1. (101) surface of α-cristobalite SiO2 with a single-silanol density of 4.9 nm⁻², C atom (in C9H17N2O3Ti; bonded to H, 2 C and Ti) of the adsorbed product of the step O-Ti(C5H5)(NMe2)2* + O3 → O-Ti(NMe2)2(C5H5O3)* (earlier: TiCp(NMe2)3 binds at O-H and loses NMe2 as HNMe2), coverage 0.61 per nm²: HSE06 ΔSCF on r2SCAN+rVV10 geometries (remark: not checked against measurements; the product may have lower forms) core-level C 1s binding-energy shift (relative to C bonded to H, 2 C and Ti in gaseous TiCp(NMe2)3) -0.31 eV
2. amorphous HfO2 with a surface fluorine density of 6.7 nm⁻², C atom (bonded to 3 H and N; one of 6 alike) of intact adsorbed HfCp(NMe2)3, coverage 0.84 per nm²: r2SCAN ΔSCF on r2SCAN+rVV10 geometries (remark: not checked against measurements; one small patch, and a learned potential made the glass; the surface is metastable, as it has a lower form) C 1s binding energy shift vs. C bound to 3 H and N in HfCp(NMe2)3 vapor 0.37 eV, initial-state C 1s binding-energy shift vs. C bound to 3 H and N in gas-phase CpHf(NMe2)3 1.50 eV, final-state component of the C 1s CLS vs C bonded to 3 H and N in HfCp(NMe2)3(g) -1.13 eV
3. hydroxylated α-Al2O3(0001) surface with 15.3 bridging OH groups per nm², C atom (in a molecule with no bond to the surface; bonded to 3 H and O; one of 3 alike) of intact adsorbed SiPh(OMe)3, coverage 0.73 per nm²: PBEsol ΔSCF on r2SCAN+rVV10 geometries (remark: not checked against measurements) core-level C 1s binding-energy shift relative to C bonded to 3 H and O in gaseous SiPh(OMe)3 -0.66 eV
4. bare Cu(100) slab, C atom (bonded to O and 2 C, and to Cu of the surface; C-O 1.32 Å, C-C 1.39 to 1.52 Å, C-surface Cu 2.28 Å) of intact adsorbed hexafluoroacetylacetone (enol), coverage 0.99 per nm²: r2SCAN ΔSCF on r2SCAN+rVV10 geometries (remark: not checked against measurements) core-level C 1s binding-energy shift (relative to C bonded to O and 2 C in gaseous Hhfac, 1.23, 1.43 and 1.54 Å from its heavy neighbours, after adding the adsorbate-free surface's work function) -4.15 eV, initial-state part of the C 1s shift (relative to C bonded to O and 2 C in gaseous Hhfac, 1.23, 1.43 and 1.54 Å from its heavy neighbours, after adding the adsorbate-free surface's work function) -0.91 eV, final-state (screening) part of the C 1s shift (relative to C bonded to O and 2 C in gaseous Hhfac, 1.23, 1.43 and 1.54 Å from its heavy neighbours, after adding the adsorbate-free surface's work function) -3.24 eV
5. Ru(0001), with a quarter layer of O in hcp hollows (2×2), C atom (in C2H5Zn; bonded to 2 H, C and Zn) of reacted ZnEt2 (split into C2H5Zn (on Ru) and C2H5 (on Ru)), coverage 0.57 per nm²: r2SCAN ΔSCF on r2SCAN+rVV10 geometries (remark: not checked against measurements; other products may be lower) core-level C 1s binding-energy shift (relative to C bonded to 2 H, C and Zn in gaseous ZnEt2, after adding the adsorbate-free surface's work function) -1.17 eV, initial-state part of the C 1s shift (relative to C bonded to 2 H, C and Zn in gaseous ZnEt2, after adding the adsorbate-free surface's work function) 0.98 eV, final-state (screening) part of the C 1s shift (relative to C bonded to 2 H, C and Zn in gaseous ZnEt2, after adding the adsorbate-free surface's work function) -2.15 eV
6. bare Co(0001) slab, C atom (in CH3; bonded to 3 H, and to 3 Co of the surface) of reacted AlHMe2 (split into CH3Al (on Co), H (on Co) and CH3 (on Co)), coverage 1.19 per nm²: PBEsol ΔSCF on r2SCAN+rVV10 geometries (remark: not checked against measurements; other products may be lower) core-level C 1s binding-energy shift (relative to C bonded to 3 H and Al in gaseous AlHMe2, after adding the adsorbate-free surface's work function) -0.70 eV
7. hydroxylated (0001) surface of hexagonal La2O3 with 10.0 OH groups per nm², C atom (in C6H16HfN2; bonded to 3 H and N; one of 2 alike) of the adsorbed product of the step O-H* + O-Hf(NEtMe)3* → (O)2Hf(NEtMe)2* + HNEtMe (earlier: Hf(NEtMe)4 binds at O-H and loses NEtMe as HNEtMe), coverage 0.83 per nm²: PBEsol ΔSCF on r2SCAN+rVV10 geometries (remark: not checked against measurements; one of several forms of this termination; the surface is metastable, as it has a lower form; the product may have lower forms; a little less sure, as it converged slowly) core-level C 1s binding-energy shift relative to C bonded to 3 H and N in gaseous Hf(NEtMe)4, a mean over 4 such atoms -1.79 eV
8. bare Ge(100), with buckled dimers (p(2×2)), C atom (bonded to 2 H, C and Ga; C-C 1.52 Å, C-Ga 2.07 Å) of intact adsorbed GaEt3, coverage 0.78 per nm²: HSE06 ΔSCF on r2SCAN+rVV10 geometries (remark: not checked against measurements; at best metastable, as a reacted form is lower) ΔEB(C 1s) vs. C bonded to 2 H, C and Ga in the free GaEt3 molecule -1.37 eV
9. 4H-SiC, nitrogen–carbon defect pair (N(C)–C(Si)), 4H polytype, charge -1, on the Si site with 4 C at 1.88 to 1.89 Å and the C site with 4 Si at 1.88 to 1.90 Å, atom: C with 3 C at 1.61 to 1.62 Å, part of the defect: HSE06 ΔSCF on r2SCAN geometries (remark: such values missed their lab check) C 1s core-level binding energy shift relative to the average over C sites in the perfect crystal 0.75 eV
10. bare TiO2 anatase (101) surface, C atom (bonded to 3 H and In; one of 3 alike) of intact adsorbed InMe3, coverage 0.86 per nm²: HSE06 ΔSCF on r2SCAN+rVV10 geometries (remark: not checked against measurements) C 1s core-level shift relative to C bonded to 3 H and In in gas-phase InMe3 -1.00 eV
11. fluorinated wurtzite ZnO(10-10) (F coverage 11.9 nm⁻²), C atom (in C5HF6O2; bonded to 3 F and C; one of 2 alike) of reacted hexafluoroacetylacetone (enol) (split into C5HF6O2 (on Zn) and H (on O)), coverage 0.75 per nm²: PBEsol ΔSCF on r2SCAN+rVV10 geometries (remark: not checked against measurements; the surface is metastable, as it has a lower form; other products may be lower) core-level C 1s binding-energy shift relative to C bonded to 3 F and C in gaseous Hhfac, a mean over 2 such atoms -0.75 eV
12. pristine MgO (100) facet, C atom (bonded to 3 H and N; one of 6 alike) of intact adsorbed ZrCp(NMe2)3, coverage 0.71 per nm²: PBEsol ΔSCF on r2SCAN+rVV10 geometries (remark: not checked against measurements; a bond of the surface opens) C 1s core-level shift relative to C bonded to 3 H and N in gas-phase ZrCp(NMe2)3 -0.85 eV
13. (2×1)-reconstructed Si(100) surface with each dimer atom capped by one H, C atom (in a molecule with no bond to the surface; bonded to 3 H and N; one of 10 alike) of intact adsorbed Ta(NMe2)5, coverage 0.85 per nm²: PBEsol ΔSCF on r2SCAN+rVV10 geometries (remark: not checked against measurements) ΔEb C 1s relative to C bonded to 3 H and N in PDMAT vapor -0.96 eV
14. bare TiN(100), C atom (bonded to 2 H, C and Ru) of intact adsorbed RuCpEt(CO)2, coverage 0.86 per nm²: PBEsol ΔSCF on r2SCAN+rVV10 geometries (remark: not checked against measurements) core-level C 1s binding-energy shift (relative to C bonded to 2 H, C and Ru in gaseous RuCpEt(CO)2, after adding the adsorbate-free surface's work function) -2.10 eV
15. bare β-Si3N4 (0001) surface, C atom (in C5HF6O2; bonded to O and 2 C, and to N of the surface; one of 2 alike) of reacted hexafluoroacetylacetone (enol) (split into C5HF6O2 (on N and Si) and H (on N)), coverage 0.67 per nm²: r2SCAN ΔSCF on r2SCAN+rVV10 geometries (remark: not checked against measurements; the surface is metastable, as it has a lower form; other products may be lower) core-level C 1s binding-energy shift (relative to C bonded to O and 2 C in gaseous Hhfac, a mean over 2 such atoms) -0.71 eV, initial-state part of the C 1s shift (relative to C bonded to O and 2 C in gaseous Hhfac, a mean over 2 such atoms) 0.71 eV, final-state (screening) part of the C 1s shift (relative to C bonded to O and 2 C in gaseous Hhfac, a mean over 2 such atoms) -1.42 eV